crystal, system, functional, result
monocation [Ba(H₂PO₄)(H₂O)₈]⁺ in water solution, "tricapped trigonal prismatic, singlet, ligand bound by 1 phosphoryl O, protonated at phosphoryl O ×2; ligand, in any protonation state: phosphate", B3LYP-D4/C-PCM with no outer waters, O-H bond length of the most positive H 0.973 Å; zero-point energy 594.2 kJ/mol; coordination number of Ba 9
monocation [Fe(CH₃N₅)₂(OH)₂(H₂O)₂]⁺ in water solution, "distorted octahedral, sextet, ligand bound by 2 ring N, protonated at ring N ×2; ligand, in any protonation state: 5-aminotetrazolate", B3LYP-D4/C-PCM with no outer waters, O-H bond length of the most positive H 0.972 Å; zero-point energy 541.7 kJ/mol; coordination number of Fe 6
aqueous [Hf(H2O)8]⁴⁺, "square antiprismatic, singlet", B3LYP-D4/C-PCM with no outer waters, O-H bond length of the most positive H 0.972 Å; zero-point energy 524.6 kJ/mol; harmonic wavenumber of the symmetric stretch of the bonds to Hf 451 cm-1; coordination number of Hf 8
VO₃(OH)²⁻ (aq), "tetrahedral, singlet", B3LYP-D4/C-PCM with no outer waters, O-H bond length of the most positive H 0.969 Å; zero-point energy 55.3 kJ/mol; coordination number of V 4
aqueous [Te(HPO₄)(OH)₅]⁻ ion, "octahedral, singlet, ligand bound by 1 phosphoryl O, protonated at phosphoryl O; ligand, in any protonation state: phosphate", B3LYP-D4/C-PCM with no outer waters, O-H bond length of the most positive H 0.975 Å; zero-point energy 251.5 kJ/mol; coordination number of Te 6
Ru(C₆H₅O₃)(H₂O)₄²⁺ (aq), "octahedral, doublet, ligand bound by 1 carbonyl O and 1 phenolic O; ligand, in any protonation state: maltolate", B3LYP-D4/C-PCM with no outer waters, O-H bond length of the most positive H 0.974 Å; zero-point energy 538.7 kJ/mol; coordination number of Ru 6
uncharged aqueous species [HfF₃(OH)(H₂O)₂], "octahedral, singlet", B3LYP-D4/C-PCM with no outer waters, O-H bond length of the most positive H 0.971 Å; zero-point energy 169.8 kJ/mol; coordination number of Hf 6
TiO(C₂H₄NO₂)(OH)₃(H₂O)²⁻ (aq), "distorted octahedral, singlet, ligand bound by 1 amine N; ligand, in any protonation state: glycinate", B3LYP-D4/C-PCM with no outer waters, O-H bond length of the most positive H 0.968 Å; zero-point energy 353.3 kJ/mol; coordination number of Ti 6